Simulation summary

Compound & Symmetry & Case & Method & Result & experiment \\
\hline
Be$_{4}$Al$_{5}$B$_{11}$O$_{28}$ & P1 & - & r2SCAN & calculated band gap 7.2 eV & - \\
Cs$_{2}$NaTlF$_{6}$ & Fm$\bar{3}$m & - & optB86b-vdW & calculated band gap 3.7 eV & - \\
ThNiSn (110) surface & F$\bar{4}$3m & spin polarisation off & r2SCAN+rVV10 & surface energy 1.7 J/m² & - \\
ThSnI6 & P-31c & - & r2SCAN+rVV10 & formation energy -1.0 eV per atom & - \\
CuZn & P4/nmm & - & r2SCAN & calculated band gap 0.0 eV & CuZn (Pm-3m): band gap = 0 eV (metallic, no gap) \\
RbSb(BO3)2 & R-3 & - & r2SCAN & formation energy -2.2 eV per atom & - \\
LiPd2Pb & Fm-3m & - & r2SCAN & density 10.66 g/cm³; cohesive energy 3.58 eV/atom; states at Fermi level 0.40 per eV per atom & - \\
CsIr$_{2}$As$_{2}$ & I4/mmm & - & r2SCAN+rVV10 & formation energy -0.6 eV per atom & - \\